Computed values

- GaN, O–F defect pair (O_{N}–Fᵢ), charge 0, Cs symmetry, local vibrational mode: the 4th highest of 5, in a phonon gap: DFT-r2SCAN (remark: its lab check passed, but had no case like this) harmonic wavenumber 433 cm-1, harmonic wavenumber (¹⁸O in place of ¹⁶O at the defect's O) 413 cm-1
- GaP, P-on-Ga antisite defect, charge -1, spin 1/2, about C3v symmetry, nucleus: P with 3 Ga at 2.32 Å, 3.2 Å from the atom with the most spin: DD-PBE0 on HSE06 geometries (remark: the isotropic part lacks core polarization) isotropic ³¹P hyperfine coupling a 29.2 MHz, axial ³¹P hyperfine coupling b (A∥ = a + 2b) 5.24 MHz
- bare WO₃(001) slab of the monoclinic polymorph, reaction H2 → H* + H* (dissociative adsorption), A = 1.08 nm² per surface cell: HSE06-D3(BJ)//r²SCAN+rVV10 (remark: not checked against measurements; charge probably enters the slab's conduction band, so it's sensitive to the k-mesh and method; its electronic state is in doubt) reaction energy (from the separated reactants to the product, at the best site found) -0.44 eV
- dissociation step *MoO(C₆H₆) → *MoO + *C₆H₆ on the (110) facet of Mo: harmonic transition-state theory on rev-vdW-DF2 (remark: this method missed its lab check on barriers; an adsorbate's ring lies on the surface, and has nearly left its metal; the saddle has no imaginary mode on a rigid slab) log10 of the forward rate constant in s⁻¹ (200 °C) 6.1, log10 of the forward rate constant in s⁻¹ (300 °C) 7.3, log10 of the forward rate constant in s⁻¹ (400 °C) 8.1
- α-cristobalite SiO₂(101) with a single-silanol density of 4.9 nm⁻², reaction O-Sn(NMe2)2(OH)* + H2O → O-Sn(NMe2)(OH)2* + HNMe2 (co-reactant's ligand exchange; following O-H* + Sn(NMe2)4 → O-Sn(NMe2)3* + HNMe2 and then O-Sn(NMe2)3* + H2O → O-Sn(NMe2)2(OH)* + HNMe2; the grafted Sn is bonded to one O of the surface), in-plane supercell area of 1.63 nm²: RPBE//r²SCAN+rVV10 (remark: not checked against measurements) adsorption energy before reaction (negative if bound) -0.44 eV, reaction energy (from the separated reactants to the separated products) -0.61 eV, reaction energy (from the separated reactants to the adsorbed products, before desorption) -0.86 eV, desorption energy of the gaseous product 0.25 eV
- amorphous Al₂O₃ with 7.2 OH groups/nm², C atom (in C16H41N4Ta; bonded to 2 H, N and C; one of 6 alike) of reacted Ta(NtBu)(NEt2)3 (turned into C16H41N4Ta (with H2 from the slab, on O)), adsorbate coverage of 0.45 per nm²: r²SCAN ΔSCF on r²SCAN+rVV10 geometries (remark: its lab check passed, but had no case like this; one small patch, and a learned potential made the glass; the surface is metastable, as it has a lower form; other products may be lower) core-level C 1s binding energy (from the vacuum level of the adsorbate-free surface, calibrated to one measured line) 290.82 eV
- N dopant at the O site of amorphous In-Ga-O with cation ratio In:Ga = 1:5: DFT-r2SCAN (remark: a learned potential made the glass; not checked against measurements, and a related check on crystals missed; a single hole may be bound too weakly) standard deviation over sites of the transition level (+1/0) 0.39 eV, standard deviation over sites of the transition level (0/-1) 0.41 eV, standard deviation over sites of the transition level above valence band (+1/0) 0.35 eV, standard deviation over sites of the transition level above valence band (0/-1) 0.39 eV
- a-In-Zn-O (cation ratio In:Zn = 1:3), O atom (bonded to 1 In and 4 Zn; 3.24 Å from the defect) at an O vacancy with one H 2.4 Å away (charge -1; as H on metal; the missing O was bonded to 1 In and 3 Zn; the metals nearest to the vacant site are In at 1.7 Å, Zn at 1.8 Å, Zn at 2.0 Å, Zn at 2.3 Å and In at 3.3 Å): HSE06 on r²SCAN geometries (remark: such values missed their lab check; a learned potential made the glass; it may ionize in a larger cell; metals trap two of the electrons, and in HSE06 such forms are almost never as stable as charge +1) quadrupole coupling C_Q of ¹⁷O 2.51 MHz
- H-containing amorphous SiOCN (11 at.% H, simulated as Si₄₀O₄₀N₁₈C₁₀H₁₄), reaction Si-N + HBr → Si-Br + H-N of one molecule with one Si-N bond, minimum over the sampled bonds of this type: PBE0-D3(BJ) on r²SCAN+rVV10 geometries (remark: barely checked against measurements; the glass is a bond-switching model; probably about 0.2 eV too low, to judge by coupled cluster on molecules; the attacked bond doesn't fully break) transition-state energy (relative to the free gas and the empty glass) -0.02 eV
- amorphous InGaZnO_x (In/Ga/Zn molar ratio 1/2/1), O atom (neighbours Ga at 1.82 Å (which has 4 O), In at 2.11 Å (5 O), In at 2.18 Å (5 O); 3.09 Å from the defect) at an O vacancy (charge 0; the missing O was bonded to 2 In and 1 Ga; nearest metals Zn at 1.5 Å, Ga at 1.8 Å, In at 2.2 Å, In at 2.4 Å and In at 3.7 Å), convolved with a 1 eV broadening function, energies calibrated on the observed peak of ZnO: r²SCAN with a full core hole (remark: such values missed their lab check; a learned potential made the glass) onset of the O K-edge absorption (where the cross-section reaches 0.25 Mb) 531.89 eV, centroid of the O K-edge absorption (over 528 to 548 eV) 538.11 eV, peak energy of the O K-edge absorption (1st of 2 peaks) 533.2 eV, peak energy of the O K-edge absorption (2nd of 2 peaks) 536.5 eV
- a-In-Zn-O (cation ratio In:Zn = 1:2), Zn atom (bonded to 4 O; 2.76 Å from the defect) at an O vacancy (charge +2; the missing O was bonded to 4 Zn; nearest metals Zn at 2.0 Å, Zn at 2.4 Å, Zn at 2.8 Å, Zn at 2.8 Å and Zn at 3.1 Å): DFT-r2SCAN (remark: not checked against measurements; a learned potential made the glass; includes a lasting rearrangement of the glass; without the cell's charged background, about 0.2 eV higher per unit of positive charge; with the core hole its sign may differ) initial-state Zn 1s binding-energy shift (relative to its element's mean in the defect-free film) 0.17 eV, initial-state Zn 1s binding-energy shift (relative to the same atom without the defect) 0.38 eV
- (01-12) InF₃, reaction In(N2H4)* + 3 F* → In vacancy + InF3(N2H4)(g) at a top In atom (originally bonded to 6 F), surface area of 1.17 nm² per cell: HSE06-D3(BJ)//r²SCAN+rVV10 (remark: not checked against measurements) desorption energy of the etch product 4.78 eV